compound; space group; case; method; mean Fermi velocity v_F [×10⁵ m/s]
Ir5Sn7; I4mm; r²SCAN geometry; LAK; 4.87
Pt5HgP; P4/mmm; r²SCAN geometry; LAK; 6.50
NbCoSi; Pnma; r2SCAN structure, axes b < a < c; LAK; 2.58
YRh3Si2; Imma; r²SCAN geometry, c < a < b setting; r2SCAN with spin–orbit coupling; 5.64
Mg3In; P63/mmc; r²SCAN geometry; LAK; 10.6
TiRuSi; Ima2; r2SCAN structure, axes c < a < b; r2SCAN with spin–orbit coupling; 2.82
LiRh2Si2; P4/mbm; r2SCAN structure; r²SCAN; 7.08
L21 Ni2ZrIn; -; r²SCAN geometry; r2SCAN with spin–orbit coupling; 3.80